At the HISS level, a N interstitial (Nᵢ) in wurtzite gallium nitride (net spin 1 μB at charge +2 and 2 μB at charge +1) shows a configuration-coordinate difference ΔQ between the q = +2 and q = +1 equilibrium geometries of 2.62 amu^½ Å and a largest shift in atomic position between the relaxed +2 and +1 charge states of 0.22 Å.